r2SCAN + spin-orbit coupling predicts that monoclinic Bi1 O4 Rb2 Sb1 (C2) has a spin-orbit-induced spin splitting in the valence band of 13 meV, a coefficient α of the SOC-induced valence-band spin splitting of 0.18 eV Å, a conduction-electron spin splitting of 190 meV and a SOC-induced spin-splitting parameter α (conduction band) of 0.85 eV Å.

r2SCAN + spin-orbit coupling predicts that Sn(OH)Cl (C2/m) has a spin-orbit-induced spin splitting in the valence band of 0.00 meV, a coefficient α of the SOC-induced valence-band spin splitting of 0.00 eV Å, a conduction-electron spin splitting of 0.00 meV and a SOC-induced spin-splitting parameter α (conduction band) of 0.00 eV Å.

r2SCAN + spin-orbit coupling gives monoclinic F8 Sn2 Zr1 (C2/m) a spin-orbit-induced spin splitting in the valence band of 0.00 meV, a coefficient α of the SOC-induced valence-band spin splitting of 0.00 eV Å, a conduction-electron spin splitting of 0.00 meV and a SOC-induced spin-splitting parameter α (conduction band) of 0.00 eV Å.

r2SCAN + spin-orbit coupling gives monoclinic In1 O4 Ta1 (C2/m) a spin-orbit-induced spin splitting in the valence band of 0.00 meV, a coefficient α of the SOC-induced valence-band spin splitting of 0.00 eV Å, a conduction-electron spin splitting of 0.00 meV and a SOC-induced spin-splitting parameter α (conduction band) of 0.00 eV Å.

r2SCAN + spin-orbit coupling predicts that beta-CsSb (P2_1/c) has a spin-orbit-induced spin splitting in the valence band of 0.00 meV, a coefficient α of the SOC-induced valence-band spin splitting of 0.00 eV Å, a conduction-electron spin splitting of 0.00 meV and a SOC-induced spin-splitting parameter α (conduction band) of 0.00 eV Å.

r2SCAN + spin-orbit coupling gives monoclinic Na(CH4ON2)Cl·H2O (C2) a spin-orbit-induced spin splitting in the valence band of 0.00 meV and a conduction-electron spin splitting of 0.00 meV.

r2SCAN + spin-orbit coupling predicts that orthorhombic B2 Mo1 O12 Pb6 (Cmcm) has a spin-orbit-induced spin splitting in the valence band of 0.00 meV, a coefficient α of the SOC-induced valence-band spin splitting of 0.00 eV Å, a conduction-electron spin splitting of 0.00 meV and a SOC-induced spin-splitting parameter α (conduction band) of 0.00 eV Å.

r2SCAN + spin-orbit coupling predicts that KCd2Zn2As2P (R-3m) has a spin-orbit-induced spin splitting in the valence band of 0.00 meV, a coefficient α of the SOC-induced valence-band spin splitting of 0.00 eV Å, a conduction-electron spin splitting of 0.00 meV and a SOC-induced spin-splitting parameter α (conduction band) of 0.00 eV Å.

r2SCAN + spin-orbit coupling predicts that β-TaON has a spin-orbit-induced spin splitting in the valence band of 0.00 meV, a coefficient α of the SOC-induced valence-band spin splitting of 0.00 eV Å, a conduction-electron spin splitting of 0.00 meV and a SOC-induced spin-splitting parameter α (conduction band) of 0.00 eV Å.

r2SCAN + spin-orbit coupling predicts that CdAu2O4 (I41/a) has a spin-orbit-induced spin splitting in the valence band of 0.00 meV, a coefficient α of the SOC-induced valence-band spin splitting of 0.00 eV Å, a conduction-electron spin splitting of 0.00 meV and a SOC-induced spin-splitting parameter α (conduction band) of 0.00 eV Å.

r2SCAN + spin-orbit coupling predicts that Ca2(CN2)I2 (C2/m) has a spin-orbit-induced spin splitting in the valence band of 0.00 meV, a coefficient α of the SOC-induced valence-band spin splitting of 0.00 eV Å, a conduction-electron spin splitting of 0.00 meV and a SOC-induced spin-splitting parameter α (conduction band) of 0.00 eV Å.

r2SCAN + spin-orbit coupling gives orthorhombic P2 Rb2 Ti1 (Ibam) a spin-orbit-induced spin splitting in the valence band of 0.00 meV, a coefficient α of the SOC-induced valence-band spin splitting of 0.00 eV Å, a conduction-electron spin splitting of 0.00 meV and a SOC-induced spin-splitting parameter α (conduction band) of 0.00 eV Å.